SrCaAg2As2 in P-3m1, (11-20) surface, 4.5 Å film | HISS (remark: doubtful: it includes the strain energy of another functional's geometry) | surface energy 0.76 J/m^2
GdZnAsO in P4/nmm, neutral zinc-on-arsenic antisite defect, 32 atoms per supercell | HSE06 (remark: doubtful) | net spin magnetisation per cell 55 Bohr magnetons
Ca₆Si₂O in P2₁/c, titanium dopant on a calcium site (site 1 of 3), substitution level 1/24 | r²SCAN+D3(BJ)-ATM | net spin magnetisation per cell 2 Bohr magnetons | largest atomic spin magnetic moment 1.379 Bohr magnetons
Hf₂TiSe₃Te₃ in P3m1, neutral selenium vacancy defect (site 3 of 3), 36-atom simulation cell, with respect to the elemental phases | MS-PBEl (remark: doubtful: it includes the strain energy of another functional's geometry) | formation energy E_f 3.74 eV
V₂MnBr₆ in C2/m | HSE06 (remark: not the ground state) | net magnetic moment μ 1.22 μB/atom
Ir₂NiO₆ in P4₂/mnm, (100) slab, d_slab = 4.4 Å | LDA (remark: doubtful: it includes the strain energy of another functional's geometry) | surface energy 2.29 J/m^2
Ba₂Sr₂Pd in P4/mmm, neutral nitrogen interstitial, 30 atoms per supercell | r2SCAN | maximum atomic displacement in the host lattice 0.557 Å
Cs₂PaF₇ in C2/c, (001) slab, d_slab = 13.9 Å | r2SCAN | average nearest-neighbor distance 2.342 Å | vertical distance between the film's topmost and bottommost nuclei 13.70 Å | shortest interatomic distance 2.120 Å
2H-molybdenum disulfide, cobalt dopant on a molybdenum site, substitution level 1/8 | PET-OMat-S (machine-learned potential) (remark: doubtful: it includes the strain energy of another functional's geometry) | substitution energy 3.23 eV
Ba₂ZnIn₃Ga₄ in P4̄m2, neutral gallium vacancy defect (site 3 of 3), 30-atom simulation cell, with respect to the elemental phases | PET-OMat-S (machine-learned potential) | formation energy E_f 0.88 eV
MnVSb2O8 in Cmmm, (100) surface, 9.7 Å film | HSE06 | computed Eg 0.00 eV
Hf₃Al₂ in P4₂/mnm, (100) slab, d_slab = 15.0 Å | r²SCAN+SOC | WF 3.82 eV
YPd₃Au₄ in I4/mmm, (100) slab, d_slab = 6.1 Å | PBEsol | WF 4.72 eV
CuPtSb in Cmce, (001) surface, 12.9 Å film | LDA (remark: doubtful: it includes the strain energy of another functional's geometry) | surface energy 1.79 J/m^2
rock-salt HfC in Fm-3m, Al substituting for Hf, 1 in 16 | HSEsol | density of states within about 0.4 eV of the Fermi energy 0.142 states/eV per atom
GeSiC in Cm, neutral C vacancy (site 1 of 2), 36-atom cell, from the pure elements | HSE06 (remark: doubtful: it includes the strain energy of another functional's geometry) | formation energy E_f 0.16 eV
HfPt₂Au, (110)-oriented film, approximately 12 Å thick | LDA | WF 5.14 eV
La₂PdCu₃Al₄ in C222, iron dopant on a copper site (4-fold site), substitution level 1/9 | HSE06 | density of states within about 0.4 eV of the Fermi energy 0.526 states/eV per atom | largest atomic spin magnetic moment 2.704 Bohr magnetons
Sc2Ga2Al in P4/mbm | LDA | density of states within about 0.4 eV of the Fermi energy 0.507 states/eV per atom
Cd₆SSe₂Te₃ in Pmm2, neutral tellurium-on-selenium antisite defect, 24-atom simulation cell, with respect to the elemental phases | LDA (remark: doubtful: it includes the strain energy of another functional's geometry) | formation energy E_f 0.15 eV
Po in R-3m, (10-10) surface, 9.6 Å film | N12-SX (remark: doubtful: it includes the strain energy of another functional's geometry) | surface energy 0.33 J/m^2
WRh₃ in P6₃/mmc, calcium dopant on a rhodium site, substitution level 1/18 | HSE12 | density of states within about 0.4 eV of the Fermi energy 0.402 states/eV per atom
GeTe, neutral Ge-on-Te antisite in a sheet, 32-atom cell, Te-rich | SOGGA (remark: doubtful: it includes the strain energy of another functional's geometry) | formation energy E_f 1.28 eV
Hf5NbRu6 in Immm, (001) surface, 20.3 Å film | PBEsol | WF 4.32 eV